At the PBEsol level, the point defect Rh_Ir in UIr3B2 (P6/mmm, #191) (1 of 18 replaced) shows a lattice constant a of 5.396 Å, a lattice constant c of 3.132 Å, a mean distance from the doped site to its 4 nearest neighbours of 2.195 Å and a change in volume per atom of -0.148 %.

According to r2SCAN, the point defect In_Al (site 3 of 4) in Ti3Al7 (P-1, #2) (1 of 21 replaced) has a lattice constant a of 3.912 Å, a lattice constant b of 5.666 Å, a lattice constant c of 7.527 Å, a mean distance from the doped site to its 12 nearest neighbours of 2.871 Å and a change in volume per atom of 1.431 %.

At the PBEsol level, Fe3CoNi (P4mm, #99) shows a lattice constant a of 2.453 Å, a lattice constant c of 17.85 Å, a density of 8.819 g/cm³, a mean distance to the nearest neighbour of 2.449 Å and a shortest distance between two atoms of 2.437 Å.

According to r2SCAN, HfZrTi4N6 (P3m1, #156) has a lattice constant a of 3.079 Å and a lattice constant c of 15.04 Å.